* TiMoCo6 (P-6m2): MACE-MPA-0 (machine-learned potential) lowest optical phonon at the zone centre (negative if imaginary) 116.8 cm⁻¹